Calculations on triclinic Ta₂Mo₄C₅ (P1) with PET-MAD-S 1.6 (machine-learned potential) yield a formation energy of -0.29 eV/atom.
With DFT (r2SCAN), we obtain for RuRh2Co2Al5 (Cm) a formation energy of -0.85 eV/atom.
Calculations on epsilon-W₂C with DFT (r2SCAN) yield a formation energy of -0.03 eV/atom. When W2C (P-3m1) is measured, the formation enthalpy is -26.4 kJ/mol (298 K).
With WC, we obtain for tetragonal YRhPO (P4/nmm) (remark: doubtful: it includes the strain energy of another functional's geometry) a formation energy of -2.15 eV/atom.
Calculations on orthorhombic Ti₄N (Cmmm) with optB86b-vdW (remark: doubtful: it includes the strain energy of another functional's geometry) yield a formation energy of -0.84 eV/atom.
With hybrid DFT (HSE06), we obtain for cubic MgZrRhIn (F-43m) (remark: doubtful: it includes the strain energy of another functional's geometry) a formation energy of -0.62 eV/atom.
Calculations on orthorhombic Y₃Cu₄Ge₄ (Immm) with DFT (r2SCAN) yield a formation energy of -0.70 eV/atom.
Calculations on monoclinic Ga₂Ge₂O₇ (C2/c) with DFT-PBEsol yield a formation energy of -1.82 eV/atom.